DFT results

| crystal | case | functional | remark | magnesium-25 hyperfine interaction along the principal axis of weakest coupling [MHz] | intermediate-magnitude principal value of the ²⁵Mg hyperfine tensor [MHz] | ²⁵Mg HFC principal component Aii (largest in magnitude) [MHz] |
|---|---|---|---|---|---|---|
| rock-salt magnesium oxide | S on the O site, charge +1, spin 1/2, about D2h symmetry, nucleus: Mg with 5 O at 1.95 to 2.14 Å and 1 S at 2.31 Å, 2.31 Å from the atom with the most spin, mean of 2 alike | HSE | the isotropic part lacks core polarization | 1.58 | 1.76 | 1.86 |